Within r²SCAN+U, Ni3Mo2O8(TeO3) (space group C2/m) (remark: without LO-TO splitting) is found to have a top zone-centre optical mode of 960 cm-1.
Ba2HfTiO6 (space group P4mm, tetragonal) was studied in r2SCAN (remark: without LO-TO splitting), where its top zone-centre optical mode equals 761 cm-1.
Sr2Ti6O13 (space group C2/m, monoclinic) was studied in r²SCAN+U (remark: without LO-TO splitting), where its top zone-centre optical mode equals 865 cm-1.
Within r2SCAN, MgBeS2 (space group Cm, monoclinic) (remark: without LO-TO splitting) is found to have a top zone-centre optical mode of 550 cm-1.